a tetragonal AgGaS2 (110)/cubic Na2S (111) stack was studied in r2SCAN+rVV10, where its ideal work of separation equals 0.40 J/m^2, its shortest nearest-neighbour distance across the interface equals 2.29 Å and its interface dipole barrier equals 1.98 eV.